When Al(CH3CH(CH2)CH3)2(a) + ZrF4(a) → Al(CH3CH(CH2)CH3)2F(a) + ZrF3(a) on Al-terminated D023-ZrAl3 (110) is calculated with r2SCAN+rVV10//rev-vdW-DF2 (remark: the same calculation in rev-vdW-DF2 missed its lab check; the saddle has no imaginary mode on a rigid slab), the E_act vs. separately adsorbed reactants is 1.00 eV.
We ran optB88-vdW//rev-vdW-DF2 on the surface reaction NH* + O* → OH* + N* on the Pt(111) surface (remark: the same calculation in rev-vdW-DF2 missed its lab check) and found that its E_act vs. separately adsorbed reactants is 1.59 eV.
When the elementary step HCOOH* + O* ⟶ HCOO* + OH* on O-precovered Mo(110) at 6.2 O per nm² (1.12 nm² cell) is calculated with optB88-vdW//rev-vdW-DF2 (remark: the same calculation in rev-vdW-DF2 missed its lab check on clean surfaces' barriers; the layer rearranges into a higher form than its reference, and a lower one may exist), the E_act vs. separately adsorbed reactants is 0.25 eV.
We ran rev-vdW-DF2 on *Rh(CH3)(PF3)2 + *H → *Rh(PF3)2 + *CH4 on Rh(100) (remark: this method missed its lab check; a bond is so stretched that an adsorbate may be little more than its pieces; the barrier may be far too high, as the path may not begin at the reactant's lowest pose) and found that its E_act vs. separately adsorbed reactants is 0.71 eV.